crystal & symmetry & system & functional & result \\
\hline
ordered In$_{0.5}$Ga$_{0.5}$P$_{0.75}$As$_{0.25}$ & Amm2, orthorhombic & neutral gallium-site vacancy (VGa) (next to 4 P), pure-element reservoirs, 32-atom supercell & DFT-r2SCAN & energy of formation 4.66 eV \\
KOsOBr$_4$ & C2/m, monoclinic & - & r2SCAN+D3(BJ) & average layer-to-layer distance 6.293 Å \\